Calculated properties

RPBE//r²SCAN+rVV10 gives the reaction O-Ga(NMe2)2* + NH3 → O-Ga(NH2)(NMe2)* + HNMe2 (co-reactant's ligand exchange; following O-H* + Ga(NMe2)3 → O-Ga(NMe2)2* + HNMe2; the grafted Ga is bonded to one O and one OH of the surface) on α-cristobalite SiO2(101) surface with 4.9 single silanol groups/nm² (slab area 1.63 nm² per cell) (remark: not checked against measurements) a reaction energy after byproduct desorption, relative to the separated reactants of -0.02 eV, an energy of reaction ΔEr at the most favourable site studied (reactants and products both separated) of -0.25 eV, an energy of the adsorbed products relative to the separated reactants, prior to desorption of -0.63 eV and a ΔE for desorption of the volatile product of 0.61 eV.
RPBE//rev-vdW-DF2 gives the reaction Al(CH3CH(CH2)CH3)(Cp)* → Al(Cp)* + CH3CH(CH2)CH3* on Al-terminated Ni2Al3(10-11) (remark: this method puts whole depositions too far uphill) a reaction energy E_rxn, non-interacting separate adsorbates of -1.03 eV.
r²SCAN+rVV10//rev-vdW-DF2 predicts that the decomposition of adsorbed Ni(CH3CH(CH3)NC(CH3)NC(CH3)CH3) to an adsorbed Ni atom and adsorbed CH3CH(CH3)NC(CH3)NC(CH3)CH3 on the Al-terminated (100) surface of NiAl (remark: this method puts whole depositions too far uphill) has a reaction energy E_rxn, non-interacting separate adsorbates of -0.11 eV.
optB88-vdW//rev-vdW-DF2 predicts that the reaction Al(CH3CH(CH2)CH3)2(acac)* → Al(CH3CH(CH2)CH3)2* + acac* on Al/Cu-terminated η2-CuAl(001) (axes b < c < a) (acac: acetylacetonate) (remark: this method puts whole depositions too far uphill) has a reaction energy E_rxn, non-interacting separate adsorbates of 0.99 eV.
r²SCAN+rVV10 predicts that the etch step (*GeF)(*Si)2SiF + F2(g) → (*Si)2SiF2 + *GeF2 (F2 breaking the Si-Ge dimer bond) on fluorine-passivated Si0.5Ge0.5(100)-2×1 surface with a single F bonded to every dimer atom (Si site with initial bond lengths Si–F 1.59 Å, Si–Si 2.35 and 2.35 Å, Si–Ge 2.47 Å, cleavage of the 2.47 Å bond, 1.22 nm² surface cell) (remark: not checked against measurements; one random arrangement of the alloy) has a reaction energy ΔEr (product relative to isolated reactants) of -7.74 eV.
RPBE//r²SCAN+rVV10 gives the etch step H(g) → H (on the site's neighbour N), with none of the surface's bonds parted (the first reaction of H• near the Si-N back bond (to *NH) of (*N)2(*NH)SiF) on non-crystalline Si3N4 with areal densities of 4.3 fluorine atoms/nm² and 4.3 NH groups/nm² (near the site: one N that starts bonded to H at 1.01, Si at 1.69 and Si at 1.71 Å, 1.16 nm² cell) (remark: not checked against measurements; its edge-sharing tetrahedra may be unusually reactive; one patch of a glass that a learned potential made; one site of one small amorphous model; the surface is metastable, as it has a lower form) a reaction energy ΔEr (product relative to isolated reactants) of -0.61 eV.
r²SCAN+rVV10//rev-vdW-DF2 gives the reaction Al(Me-amd)I2* → Al(Me-amd)I* + I* on Al/Cu-terminated θ-CuAl2(101) (Me-amd: N,N'-dimethylacetamidinate) (remark: this method puts whole depositions too far uphill) a reaction energy E_rxn, non-interacting separate adsorbates of -0.30 eV.
r²SCAN+rVV10//rev-vdW-DF2 gives Al(acac)(CH3)2* → Al(acac)(CH3)* + CH3* on Mo(111) (acac: acetylacetonate) (remark: this method puts whole depositions too far uphill) a reaction energy E_rxn, non-interacting separate adsorbates of -0.38 eV.
PBE0-D3(BJ) on r²SCAN+rVV10 geometries gives the reaction Ga-O + NH3 → Ga-NH2 + H-O of one molecule with one Ga-O bond in amorphous Ga2O3 (mean over 3 typical bonds) (remark: the same calculation in r2SCAN+rVV10 missed its lab check on reaction energies; a learned potential made the glass; the search is unsure in glasses with a metal; at some sites the attacked bond doesn't fully break; at some sites it includes a lasting rearrangement of the glass) an energy of reaction from the separated gas molecule and glass, negative when energetically favored of 1.11 eV.
r²SCAN+rVV10//rev-vdW-DF2 gives the reaction Co(CH2CHCH)* → Co* + CH2CHCH* on Co/Si-terminated CoSi2(110) (remark: this method puts whole depositions too far uphill) a reaction energy E_rxn, non-interacting separate adsorbates of -0.85 eV.
optB88-vdW//rev-vdW-DF2 gives the elementary step CCHCHCHC* → CCHCHCC* + H* over Al/Ir-terminated IrAl(110) with 15.6 Al adatoms per nm² (cell cross-section 1.02 nm^2) (remark: not checked against measurements; the surface itself rearranges) a reaction energy E_rxn, non-interacting separate adsorbates of 0.71 eV.
rev-vdW-DF2 on r²SCAN+rVV10 geometries predicts that the reaction Si-C + H2 → Si-H + H-C of one molecule with one Si-C bond in amorphous hydrogenated silicon carbonitride (a-SiCN:H) containing 21 at.% hydrogen (Si46N32C26H28 model) (attack at Si bearing 2 N and 2 C, on one 1.9 Å bond picked for its low-lying product, the leaving C shared by 3 Si at 110° and 117° to the bond) (remark: the same calculation in r2SCAN+rVV10 missed its lab check on reaction energies; the glass is a bond-switching model; other bonds change too; this glass's gap and easiest reactions may be those of defects) has an energy of reaction from the separated gas molecule and glass, negative when energetically favored of -1.28 eV.
optB88-vdW//rev-vdW-DF2 gives I atom transfer from adsorbed SiBrI to the Si-terminated Mo5Si3(110) surface, leaving SiBr* (remark: not checked against measurements) a reaction energy E_rxn, non-interacting separate adsorbates of -0.59 eV.
rev-vdW-DF2//r²SCAN+rVV10 predicts that the reaction O-H* + WF6 → O-WF5* + HF (first ligand exchange) on OH-covered bixbyite Y2O3(111), bridging OH site density 3.1 per nm² (periodic surface cell, 1.94 nm²) (remark: not checked against measurements; other bonds change too) has a net reaction energy including product desorption, from separated reactants to separated products of -1.88 eV, a ΔE_rxn from the separated reactants to the adsorbed products, prior to desorption of -2.79 eV and an energy cost of desorbing the gaseous product from the surface of 0.91 eV.
r²SCAN+rVV10 predicts that the etch step (*Si)2(*SiH)SiH + H2O2(g) → (*Si)(*SiH)SiH(OH) + *Si(OH) (H2O2 breaking the Si-Si back bond; biaxially strained by +2%) on (2×1)-reconstructed Si(100) surface with each dimer atom capped by a single H (supercell cross-section 1.23 nm²) (remark: not checked against measurements) has a reaction energy ΔEr (product relative to isolated reactants) of -4.34 eV.
HSE06-D3(BJ)//r²SCAN+rVV10 gives the ligand transfer O* + TiF4 → O-TiF3* + F*, which hands F to a top Zr atom (originally bonded to 6 O) on clean m-ZrO2(-111) (1.33 nm^2 surface supercell) (remark: not checked against measurements; the ligand ends on another atom) an energy change of reaction from isolated reactants to product, best site found of -3.13 eV.
RPBE//rev-vdW-DF2 gives the surface step CH3C(O)CHC(CH2)O* + O* → CH2C(O)CHC(CH2)O* + OH* on the (100) face of rhodium (remark: not checked against measurements) a reaction energy E_rxn, non-interacting separate adsorbates of -0.46 eV.
r²SCAN+rVV10 gives the etch step (*Ge)GeCl3 → *GeCl + GeCl2(g) (GeCl2 leaving; once the site has reacted with 2 HCl) on Ge(100)-(2×1), with one H on each dimer atom (1.28 nm² cell) (remark: this method missed its lab check on desorption; may include the relief of strain in an etched pit) an energy of reaction to form the isolated products of 1.16 eV and an energy required to desorb the volatile reaction product of 0.64 eV.
rev-vdW-DF2//r²SCAN+rVV10 predicts that the reaction H2(g) + Cl* → H* + HCl(g) (exchange with a surface group; the molecule's H atom bonds to the surface group's Cl atom, and the rest of the molecule stays on the surface) at a surface In atom on otherwise bare InP(111)A-(2 × 2) surface (co-adsorbed H on an adjacent P, slab supercell with 1.80 nm² surface area per side) (remark: not checked against measurements) has a net reaction energy including product desorption, from separated reactants to separated products of 1.27 eV.
rev-vdW-DF2 gives the decomposition of surface-bound CHCHCCH to surface-bound CHCCHC and hydrogen adatom on Ir(100) (remark: not checked against measurements) a reaction energy E_rxn, non-interacting separate adsorbates of 0.17 eV.
RPBE//r²SCAN+rVV10 predicts that the ligand transfer F* + Hhfac → hfac* + HF, which hands hfac to the added Hf atom (originally bonded to 6 F) on HfF4(100) with one added HfF4 unit (1.52 nm² cell) (remark: not checked against measurements; the product has a lower form) has a reaction energy from the most stable bound state found to the separated products of 0.39 eV.
HSE06-D3(BJ)//r²SCAN+rVV10 predicts that the reaction Pb (adatom) + Si (top layer) → Pb (top layer) + Si (adatom) (an adatom's exchange into the top layer) on clean strained-Si (001) surface (2×1, +1.5% in-plane strain) (periodic surface cell, 2.44 nm²) (remark: not checked against measurements; a bare dimer is flat rather than buckled in some state; its electronic state is in doubt; on this stretched face a flat dimer may be lower) has a reaction energy, E(products) − E(reactants) of 0.42 eV and an energy of reaction to the product, lowest-energy site found of 0.26 eV.
RPBE//r²SCAN+rVV10 gives the ligand transfer F* + BCl3 → Cl* + BFCl2, which hands Cl to a top Sc atom (originally bonded to 5 F; already with 1 Cl in place of as many F) on ScF3(100) at its fivefold site (1.62 nm^2 surface supercell) (remark: not checked against measurements; other bonds change too) a ΔE_rxn (separated reactants → adsorbed products, before desorption) of 0.87 eV.
optB88-vdW//rev-vdW-DF2 predicts that the reaction CH4* → CH3* + H* on Al/Co-terminated CoAl(110) precovered with 7.7 CH3 per nm² (0.91 nm² cell) (remark: not checked against measurements; the program warned about an electronic state) has a reaction energy E_rxn, non-interacting separate adsorbates of 0.90 eV.
optB88-vdW//rev-vdW-DF2 gives the reaction Al(CH3)ClF* → Al(CH3)F* + Cl* on Al-terminated D023-ZrAl3(110) (remark: this method puts whole depositions too far uphill) a reaction energy E_rxn, non-interacting separate adsorbates of 0.07 eV.
r²SCAN+rVV10 gives the reaction H* + H* → H2(g) (recombinative desorption) at two top atoms that face each other across a trough (Ga-H and Sb-H) on otherwise clean GaSb(110) (1.58 nm² cell) (remark: not checked against measurements) a reaction energy ΔEr to the isolated products of -0.36 eV, a pre-desorption reaction energy (to adsorbed products) of -0.43 eV and an energy cost of desorbing the gaseous product from the surface of 0.07 eV.
optB88-vdW//rev-vdW-DF2 predicts that the reaction RuCp2* → Ru(cyclo[CCHCHCHCH])(Cp)* + H* on Al/Ru-terminated RuAl(110) (remark: this method puts whole depositions too far uphill; an adsorbate's ring lies on the surface, and has nearly left its metal) has a reaction energy E_rxn, non-interacting separate adsorbates of -1.89 eV.
PBE0-D3(BJ) on r²SCAN+rVV10 geometries gives the reaction Nb-O + H2S → Nb-SH + H-O of one molecule with one Nb-O bond in Nb2O5 in the amorphous state (single typical site: bond length 1.94 Å, Nb under attack with 7 O neighbors, departing O with 2 Nb neighbors and a bond angle of 166°) (remark: the same calculation in r2SCAN+rVV10 missed its lab check on reaction energies; a learned potential made the glass; other bonds change too; the search is unsure in glasses with a metal; the attacked bond doesn't fully break) an energy of reaction from the separated gas molecule and glass, negative when energetically favored of 0.19 eV.
RPBE//r²SCAN+rVV10 predicts that the reaction ZnEt* → Zn* + Et* (further dissociation; following ZnEt2 → ZnEt* + Et*; the grafted Zn is bonded to three W of the surface) on bare W(110) (1.13 nm² cell) (remark: not checked against measurements) has a reaction energy, E(products) − E(reactants) of 0.47 eV and an energy of reaction to the product, lowest-energy site found of 0.00 eV.
RPBE//r²SCAN+rVV10 predicts that the reaction O-H* + ZrI4 → O-ZrI3* + HI (first ligand exchange) on hydroxylated m-HfO2(-111) with 2.3 terminal and 2.3 bridging OH per nm² (slab area 1.31 nm² per cell) (remark: not checked against measurements) has an energy of reaction ΔEr at the most favourable site studied (reactants and products both separated) of -0.20 eV.
r²SCAN+rVV10//rev-vdW-DF2 gives the reaction Mo(HN(CH3)2)(N(CH3)2)3(NH2)* → Mo(N(CH3)2)3(NH2)* + HN(CH3)2* on Mo/N-terminated β-Mo2N(001) (remark: this method puts whole depositions too far uphill; may include the slab's own magnetism) a reaction energy E_rxn, non-interacting separate adsorbates of -0.73 eV.
RPBE//rev-vdW-DF2 predicts that the reaction SiH2Cl2* → SiHCl2* + H* on Co/Si-terminated CoSi(100) precovered with 1.3 iPr-amd per nm² (1.56 nm² cell, iPr-amd: N,N'-diisopropylacetamidinate) (remark: not checked against measurements; it may split as it lands) has a reaction energy E_rxn, non-interacting separate adsorbates of -0.31 eV.